At the r2SCAN level, a native Ga interstitial in zinc-blende GaAs (charge +1, atom: As with 5 Ga at 2.46 to 2.88 Å, 2.9 Å from the defect) shows a ground-state partial charge on arsenic from Bader analysis of -0.67 e and a change in As Bader charge relative to the perfect crystal of 0.00 e.